According to r2SCAN with HSE06 band edges, the N_{O} defect in BaY₂Si₂O₇F₂ [P1̄] (site 2i at 0.32 0.07 0.35) has a number of unpaired spins in charge state +1 of 0.00, a number of unpaired spins in charge state 0 of 1 and a number of unpaired spins in charge state -1 of 0.00. According to r2SCAN+rVV10 with HSE06 band edges, B vacancy in h-BN [P63/mmc] (remark: The perfect crystal gains by a distortion that a defect or a carrier set off in another calculation, so it is probably unstable at 0 K, and these numbers are for the undistorted form) has a number of unpaired spins in charge state +2 of 1, a number of unpaired spins in charge state +1 of 0.00, a number of unpaired spins in charge state 0 of 1, a number of unpaired spins in charge state -1 of 2 and a number of unpaired spins in charge state -2 of 1. At the r2SCAN with HSE06 band edges level, the Mg_{Y} defect in YOF [P2₁/c] shows a number of unpaired spins in charge state 0 of 1 and a number of unpaired spins in charge state -1 of 0.00. At the r2SCAN with HSE06 band edges level, the Mg_{Al} defect in Ag₂GaAlO₄ [P3̄m1] (remark: further charges may be stable) shows a number of unpaired spins in charge state 0 of 1 and a number of unpaired spins in charge state -1 of 0.00. At the r2SCAN with HSE06 band edges level, the S_{Sb} defect in α-AgSbS₂ [C2/c] shows a number of unpaired spins in charge state +1 of 0.00, a number of unpaired spins in charge state 0 of 1 and a number of unpaired spins in charge state -1 of 0.00. According to r2SCAN+rVV10 with HSE06 band edges, the Cl_{S} defect in NbS₃ [P2₁/c] (site 4e at 0.13 0.07 0.92) has a number of unpaired spins in charge state +1 of 0.00, a number of unpaired spins in charge state 0 of 1 and a number of unpaired spins in charge state -1 of 0.00. At the r2SCAN with HSE06 band edges level, the N_{O} defect in CaMgSi₂O₆ [C2/c] (site 8f at 0.15 0.49 0.43) shows a number of unpaired spins in charge state +1 of 2, a number of unpaired spins in charge state 0 of 1 and a number of unpaired spins in charge state -1 of 0.00. At the r2SCAN with HSE06 band edges level, the N_{S} defect in rock-salt CdS shows a number of unpaired spins in charge state +2 of 1 and a number of unpaired spins in charge state -1 of 0.00.